the scandium titanium nitride ScTi₉N₉ (P-1) was studied in DFT (r2SCAN), where its partial DOS of Sc 3d states at EF per eV and Sc atom equals 0.22, its partial DOS of Ti 3d states at EF per eV and Ti atom equals 0.70 and its partial DOS of N 2p states at EF per eV and N atom equals 0.090.
Within DFT (r2SCAN), the europium gold germanide EuAuGe (Imm2) is found to have a partial DOS of Eu 5d states at EF per eV and Eu atom of 0.44, a partial DOS of Eu 4f states at EF per eV and Eu atom of 0.46, a partial DOS of Au 5d states at EF per eV and Au atom of 0.052, a partial DOS of Ge 4s states at EF per eV and Ge atom of 0.034 and a partial DOS of Ge 4p states at EF per eV and Ge atom of 0.21.